First-principles data

At the r2SCAN meta-GGA level, Ti2In2N in R-3m shows a mean atomic volume of 16 A^3/atom.
According to r2SCAN meta-GGA, orthorhombic ZrFeSn2 in Cmmm, orthorhombic (remark: the magnetic order is undecided) has a maximum magnetic moment on an individual atom of 2.91 μB, a μ0M of 0.39 T, an absolute value of the spin polarization at EF of 22 % and an energy gain of the FM state over the most stable alternative spin configuration of 0.0 meV per magnetic atom.
At the r²SCAN+U level, monoclinic MgNi2Mn3O8 in P2/m, monoclinic shows a net spin moment of 0.1 μB/atom.
At the r²SCAN+U level, monoclinic Ta2W2O9 in C2/m, monoclinic shows a theoretical density of 8.11 g/cm3 and an energy relative to the most stable decomposition products of 115 meV atom⁻¹.
At the r²SCAN+rVV10 level, hexagonal Li26MgBi9 in P6_3/mcm, hexagonal shows a mean atomic volume of 21 A^3/atom.
At the r2SCAN meta-GGA level, monoclinic FeTaO4 (iron orthotantalate) in Cm, monoclinic shows a modulus of elasticity in shear of 36 GPa and an E-modulus of 96 GPa.
At the r2SCAN meta-GGA level, Y2CoVN4 in P21/c shows a maximum magnetic moment on an individual atom of 1.90 μB, a μ0M of 0.25 T, an absolute value of the spin polarization at EF of 73 % and an energy gain of the FM state over the most stable alternative spin configuration of 15 meV per magnetic atom.
According to r2SCAN meta-GGA, triclinic Ni2Pt3 in P-1, triclinic has a modulus of elasticity in shear of 81 GPa and an E-modulus of 218 GPa.
At the r2SCAN meta-GGA level, tetragonal TaNbIr6 in P4/mmm, tetragonal shows a mean atomic volume of 15 A^3/atom.
According to r2SCAN meta-GGA, CuGaAlPN4 in Pc has a calculated bandgap of 2.1 eV.
According to r2SCAN meta-GGA, triclinic SrMo2SnAs6 in P-1, triclinic has an E_f of -0.4 eV per atom.
According to r2SCAN meta-GGA, monoclinic AlTiTaN4 in C2/m, monoclinic has a theoretical density of 7.69 g/cm3, an energy relative to the most stable decomposition products of 150 meV atom⁻¹, an energy of cohesion of 6.42 eV per atom and an electronic DOS g(EF) of 0.12 per eV per atom.
According to r²SCAN+U, monoclinic YCrNbO6 in P2_1/c, monoclinic has a theoretical density of 5.33 g/cm3 and an energy relative to the most stable decomposition products of 68 meV atom⁻¹.
According to r2SCAN meta-GGA, CuZr2O5 in P212121 has a maximum magnetic moment on an individual atom of 0.67 μB, a μ0M of 0.00 T and an energy gain of the FM state over the most stable alternative spin configuration of -4 meV per magnetic atom.
According to r²SCAN+rVV10, Cu4SnTe4 in P63mc has a net spin moment of 0.0 μB/atom.
At the r²SCAN+U level, hexagonal Cu15Fe3Sc16Ti2O37N2 in P-62m, hexagonal shows a theoretical density of 4.55 g/cm3.
According to HSE06 hybrid DFT, Rb2ScInF6 in Fm-3m has a calculated direct gap Eg^dir of 4.77 eV.
At the r2SCAN meta-GGA level, the (201) surface of Cu5In3 in Pmm2 shows a specific surface energy of 0.8 J m⁻².
According to r2SCAN meta-GGA, ScBe4C2N in R-3m has a net spin moment of 0.0 μB/atom.
According to r²SCAN+U, monoclinic KFeSiO4 in P2_1/c, monoclinic has a theoretical density of 2.94 g/cm3.
According to r2SCAN meta-GGA, monoclinic AlRhZrO5 in Pc, monoclinic has a mean atomic volume of 10 A^3/atom.
At the r2SCAN meta-GGA level, orthorhombic NiPdGe in Pnma, orthorhombic shows an E_f of -0.4 eV per atom.
At the r²SCANh level, triclinic VO2F (vanadium dioxide fluoride) in P1, triclinic shows a calculated direct gap Eg^dir of 3.03 eV, a theoretical density of 3.78 g/cm3 and an energy relative to the most stable decomposition products of 31 meV atom⁻¹.
According to r²SCAN+U, monoclinic Fe3ScO6 in C2/c, monoclinic has a bulk modulus of 162 GPa.
At the PET-OMat, harmonic, on a structure that the potential relaxed and DFT didn't level, LaYIrO5 in P4/m shows a frequency of the softest zone-centre optic mode with a machine-learning interatomic potential (negative when imaginary) of 72 1/cm, a highest Γ-point phonon frequency without LO-TO splitting (machine-learning potential) of 689 1/cm, a phonon ω_min over cell-doubling q (ML potential, < 0 if imaginary) of 47 1/cm, a MLIP minimum phonon frequency ω_min (negative if imaginary, otherwise 0) of 0 1/cm, a highest phonon frequency from a machine-learned interatomic potential of 690 1/cm and an average vibrational frequency calculated with a machine-learned force field of 297 1/cm.
At the r2SCAN meta-GGA level, orthorhombic Ce2ReN3 in Immm, orthorhombic shows a net spin moment of 0.0 μB/atom.
At the r2SCAN meta-GGA level, trigonal Ra2SiO4 in P-3m1, trigonal shows a calculated bandgap of 3.9 eV.
According to r²SCAN+rVV10, triclinic Re(NH3)2O(OH)2·2H2O in P-1, triclinic (remark: the magnetic order is undecided) has a maximum magnetic moment on an individual atom of 1.08 μB, a μ0M of 0.07 T and an energy gain of the FM state over the most stable alternative spin configuration of 1 meV per magnetic atom.
According to optB86b-vdW, tetragonal AcInSeS in I-4m2, tetragonal has a mean atomic volume of 31 A^3/atom.
According to r2SCAN meta-GGA, trigonal Al5N4 in P-3m1, trigonal has a net spin moment of 0.0 μB/atom.
At the r2SCAN meta-GGA level, the (114) tetragonal Co8Ni3Pt5 surface in P4/mmm, tetragonal shows a specific surface energy of 1.9 J m⁻².
According to r2SCAN meta-GGA, tetragonal NbCrGe in P4/nmm, tetragonal has a lowest zone-centre optical mode frequency of 85 1/cm and a maximum phonon frequency ω_max at the Gamma point (no NAC) of 293 1/cm.